{"compound": "tetragonal KInTe2 (potassium indium telluride)", "space_group": "I4/mcm", "system": "(100) slab, 17.1 Å thin film", "method": "HISS+SOC", "calculated smallest direct gap [eV]": 2.086}
{"compound": "orthorhombic intermetallic Y2Ir3PdGa4", "space_group": "C222", "system": "Co_Ir center (4-fold site), 1-in-9 replacement", "method": "hybrid DFT (HSE06)", "substitution energy [eV]": 1.70}